First-principles data

ZnGa2GeAs4 in I-42m was studied in r2SCAN, where its Wulff-shape surface energy Σγ_hkl A$_{hkl}$/ΣA_hkl equals 0.74 J m-2, its proportion of the equilibrium particle surface occupied by the dominant facet type equals 51 %, its flatness of the Wulff polyhedron equals 1, its elongation of the equilibrium crystal shape equals 1.05, its Wulff shape sphericity Ψ equals 0.94 and its energy of formation of a 5 nm nanocrystal equals -0.206 eV per atom.